Computed values

r²SCAN with half a core hole run on low-density a-InGaZnO4 (ρ = 5.53 g/cm³), mean spectrum of 8 random O atoms, quenched, defect-free, sample ID 3, 1 eV broadening applied, energy calibrant: measured ZnO peak (remark: such values missed their lab check; a learned potential made the glass) finished: onset of the O K-edge absorption (where the cross-section reaches 0.25 Mb) = 531.97 eV, centroid of the O K-edge absorption (over 528 to 548 eV) = 538.83 eV, peak energy of the O K-edge absorption (1st of 2 peaks) = 535.3 eV, peak energy of the O K-edge absorption (2nd of 2 peaks) = 538.6 eV
r2SCAN run on zinc-blende GaP (space group F-43m), vacancy of P, charge -1 (remark: the vacancy's electrons may be shared out unevenly) finished: Bader charge of Ga (mean over 4 atoms 2.0 Å from the defect's centre) = 0.55 e, Bader charge of P (mean over 4 atoms 3.6 Å from the defect's centre) = -0.79 e, Bader charge of P (mean over 8 atoms 3.9 Å from the defect's centre) = -0.80 e, Bader charge of Ga (mean over 4 atoms 4.6 Å from the defect's centre) = 0.79 e
r²SCAN+rVV10 run on a shorted capacitor of tetragonal (P4mm) BaTiO3 (001) between SrO-ended SrRuO3(001) electrodes, 17 cation planes thick, ending in TiO2, cubic perovskite SrRuO3 strained to fit the film, abrupt single-domain model, with Zr in place of all the outermost cations at its top interface, polarized toward the top interface, planes counted from the interface that the polarization points away from (remark: not checked against measurements) finished: out-of-plane polar cation-anion offset in cation plane 7 = 0.12 Å, out-of-plane polar cation-anion offset in cation plane 8 = 0.09 Å, out-of-plane polar cation-anion offset in cation plane 9 = 0.11 Å, out-of-plane polar cation-anion offset in cation plane 10 = 0.10 Å, out-of-plane polar cation-anion offset in cation plane 11 = 0.12 Å, out-of-plane polar cation-anion offset in cation plane 12 = 0.10 Å
r²SCAN + a Boltzmann size-effect model run on orthorhombic Ni1 Si1 (space group Pmmn), orientation-averaged, single crystal, fully diffuse surfaces, a < b (remark: not checked against measurements; its bulk resistivity comes from a calculation that missed its lab check) finished: thin-film resistivity at 295 K (5 nm thick) = 22.6 μΩ cm, thin-film resistivity at 295 K (10 nm thick) = 16.5 μΩ cm, thin-film resistivity at 295 K (20 nm thick) = 13.0 μΩ cm, thin-film resistivity at 295 K (50 nm thick) = 10.9 μΩ cm